First-principles data

| Compound | Space group | System | Method | Result |
|---|---|---|---|---|
| U2SiO8·2H2O | Fddd | holes | HSE06 + SOC | absolute Seebeck coefficient S(T = 600 K) at doping level N = 1e+18 cm⁻³ 673 μV K⁻¹; absolute Seebeck coefficient S(T = 600 K) at doping level N = 1e+19 cm⁻³ 475 μV K⁻¹; absolute Seebeck coefficient S(T = 600 K) at doping level N = 1e+20 cm⁻³ 282 μV K⁻¹; absolute Seebeck coefficient S(T = 600 K) at doping level N = 1e+21 cm⁻³ 105 μV K⁻¹ |
| Ruddlesden–Popper Sr₃Ti₂O₇ | I4/mmm, no. 139 | - | r2SCAN | centroid of the Sr-projected phonon DOS 134 cm-1; centroid of the Ti-projected phonon DOS 310 cm-1; centroid of the O-projected phonon DOS 382 cm-1 |